DFT results

Within r²SCAN, La2AgSi3 in P-6m2 (remark: doubtful) is found to have an electron-phonon coupling constant λ of 1.083.
Within MACE-MPA-0 (machine-learned potential), tetragonal VIr (+1.8% shear deformation between [110] and [001]) is found to have a lowest optical phonon at the zone centre (negative if imaginary) of 103.5 cm⁻¹.
Ga4N3As in P3m1 (under biaxial strain of +3% in the (10-10) plane) was studied in GFN1-xTB (tight binding), where its energy relative to the unstrained cell equals 12.73 meV/atom and its mean in-plane stress, positive in tension equals 4.246 GPa.
Sn2HfSiO8 in Imm2 was studied in HSE06, where its calculated smallest direct gap equals 3.849 eV and its hole mass (harmonic mean over directions) equals 1.518 m_e.